DFT results

Si$_{28}$B$_6$P$_4$O$_{75}$ model of BPSG with three B and two P for every 14 Si, one NO molecule, at one cell's bottleneck, in a ring of 7 Si, 1 B, 3 P and 11 O atoms, centred 2.27 Å from the nearest atom of the undisturbed glass, closest contact O to O 2.57 Å; r²SCAN+rVV10 (remark: the glass is a bond-switching model; the search can miss sites where the gas takes an electron or reacts); jump length across the barrier: 5.1 Å; maximum host-atom displacement between the endpoints of the migration step: 0.4 Å; E$_m$ of that single hop from its higher-energy site (coarser settings): 0.30 eV; ΔE‡ for that one hop from the deeper to the shallower site (coarser settings): 0.48 eV
amorphous hydrogenated silicon carbonitride (a-SiCN:H) containing 21 at.% hydrogen (Si$_{46}$N$_{32}$C$_{26}$H$_{28}$ model), one Kr atom, bottleneck in one cell, ring of 11 Si + 5 C + 6 N, center 1.73 Å from the closest atom of the pristine glass, closest contact d(Kr–H) = 2.34 Å; r²SCAN+rVV10 (remark: the glass is a bond-switching model); jump length across the barrier: 4.8 Å; maximum host-atom displacement between the endpoints of the migration step: 0.4 Å; E$_m$ of that single hop from its higher-energy site (coarser settings): 0.90 eV; ΔE‡ for that one hop from the deeper to the shallower site (coarser settings): 1.05 eV
compacted amorphous SiO$_2$, one Cl2 molecule, one amorphous cell, at its Si8O8 ring bottleneck, nearest atom 2.12 Å from the center in the gas-free matrix, minimum penetrant–matrix distance Cl–O 2.65 Å; r²SCAN+rVV10 (remark: the glass is a bond-switching model; for the intact gas, which may also react with the glass; a lower path may be missing); jump length across the barrier: 2.8 Å; maximum host-atom displacement between the endpoints of the migration step: 0.7 Å; E$_m$ of that single hop from its higher-energy site (coarser settings): 0.84 eV; ΔE‡ for that one hop from the deeper to the shallower site (coarser settings): 1.61 eV
amorphous SiBCN with 8% H (modelled as Si28B24N54C8H10), one NH3 molecule, at one cell's bottleneck, centred 1.35 Å from the nearest atom of the undisturbed glass, closest contact N to H 1.63 Å; r²SCAN+rVV10 (remark: the glass is a bond-switching model; for the intact gas, which may also react with the glass; the gas only turns or shifts at the saddle; the barrier is only a lower bound for its path; a lower path may be missing); jump length across the barrier: 0.1 Å; maximum host-atom displacement between the endpoints of the migration step: 0.2 Å; E$_m$ of that single hop from its higher-energy site (coarser settings): 1.06 eV; ΔE‡ for that one hop from the deeper to the shallower site (coarser settings): 1.07 eV
Si$_3$N$_4$ in the amorphous state, one Ne atom, at the bottleneck found in one amorphous cell, encircled by 5 Si and 5 N atoms, centered 1.28 Å from the closest unperturbed network atom, Ne and Si making the closest contact at 2.08 Å; r²SCAN+rVV10 (remark: a learned potential made the glass; bonds of the glass change); jump length across the barrier: 4.8 Å; maximum host-atom displacement between the endpoints of the migration step: 0.3 Å; E$_m$ of that single hop from its higher-energy site (coarser settings): 2.57 eV; ΔE‡ for that one hop from the deeper to the shallower site (coarser settings): 3.28 eV
Si$_{40}$O$_{40}$N$_{18}$C$_{10}$H$_{14}$ model of amorphous SiOCN with 11 at.% hydrogen, one NO molecule, at one cell's bottleneck, in a ring of 8 Si, 1 C, 2 N and 5 O atoms, centred 2.2 Å from the nearest atom of the undisturbed glass, closest contact O to H 2.24 Å; r²SCAN+rVV10 (remark: the glass is a bond-switching model; the search can miss sites where the gas takes an electron or reacts; the top is approximate, as no saddle converged); jump length across the barrier: 5.2 Å; maximum host-atom displacement between the endpoints of the migration step: 0.0 Å; E$_m$ of that single hop from its higher-energy site (coarser settings): 0.34 eV; ΔE‡ for that one hop from the deeper to the shallower site (coarser settings): 0.36 eV
amorphous Ta2O5, one He atom, at one cell's bottleneck, in a ring of 5 Ta and 5 O atoms, centred 1.88 Å from the nearest atom of the undisturbed glass, closest contact He to O 2.15 Å; r²SCAN+rVV10 (remark: a learned potential made the glass); jump length across the barrier: 3.4 Å; maximum host-atom displacement between the endpoints of the migration step: 0.2 Å; E$_m$ of that single hop from its higher-energy site (coarser settings): 0.06 eV; ΔE‡ for that one hop from the deeper to the shallower site (coarser settings): 0.74 eV
amorphous SiO2 with one OH group to six Si (modelled as Si36O75H6), one CO2 molecule, at one cell's bottleneck, in a ring of 10 Si and 10 O atoms, centred 2.44 Å from the nearest atom of the undisturbed glass, closest contact C to O 2.59 Å; r²SCAN+rVV10 (remark: the glass is a bond-switching model); jump length across the barrier: 2.2 Å; maximum host-atom displacement between the endpoints of the migration step: 0.6 Å; E$_m$ of that single hop from its higher-energy site (coarser settings): 0.11 eV; ΔE‡ for that one hop from the deeper to the shallower site (coarser settings): 0.36 eV
organosilica glass (SiCOH) with equimolar CH3 and Si (model composition Si$_{22}$C$_{22}$O$_{33}$H$_{66}$), one Ne atom, bottleneck geometry for a single cell: centre to nearest atom of the empty glass 1.44 Å, shortest guest–glass separation Ne···H 2.37 Å; r²SCAN+rVV10 (remark: the glass is a bond-switching model); jump length across the barrier: 4.0 Å; maximum host-atom displacement between the endpoints of the migration step: 1.1 Å; E$_m$ of that single hop from its higher-energy site (coarser settings): 0.12 eV; ΔE‡ for that one hop from the deeper to the shallower site (coarser settings): 0.24 eV
organosilicate glass (SiCOH) with CH2 as a quarter of its bridges (modelled as Si32C16O48H32), one Xe atom, at one cell's bottleneck, in a ring of 12 Si, 3 C and 9 O atoms, centred 1.57 Å from the nearest atom of the undisturbed glass, closest contact Xe to H 2.62 Å; r²SCAN+rVV10 (remark: the glass is a bond-switching model); jump length across the barrier: 12.1 Å; maximum host-atom displacement between the endpoints of the migration step: 0.2 Å; E$_m$ of that single hop from its higher-energy site (coarser settings): 1.26 eV; ΔE‡ for that one hop from the deeper to the shallower site (coarser settings): 1.26 eV
HfSiO$_4$ in the amorphous state, one triplet O2 molecule, one cell's permeation bottleneck, inside a 3 Hf/4 Si/7 O ring, center 1.88 Å from the nearest original glass atom position, tightest contact 2.37 Å from O to O; r²SCAN+rVV10 (remark: a learned potential made the glass; bonds of the glass change; the search can miss sites where the gas takes an electron or reacts; the energy may include a settling of the glass); jump length across the barrier: 6.9 Å; maximum host-atom displacement between the endpoints of the migration step: 0.4 Å; E$_m$ of that single hop from its higher-energy site (coarser settings): 0.95 eV; ΔE‡ for that one hop from the deeper to the shallower site (coarser settings): 1.56 eV
amorphous BN with sp² bonding, one N2 molecule, one cell, at the bottleneck, ring composition B9N9, d(center–nearest atom, pristine glass) = 2.13 Å, contact d$_{min}$(N···N) = 2.48 Å; r²SCAN+rVV10 (remark: the glass is a bond-switching model; for the intact gas, which may also react with the glass); jump length across the barrier: 6.0 Å; maximum host-atom displacement between the endpoints of the migration step: 0.3 Å; E$_m$ of that single hop from its higher-energy site (coarser settings): 0.82 eV; ΔE‡ for that one hop from the deeper to the shallower site (coarser settings): 1.18 eV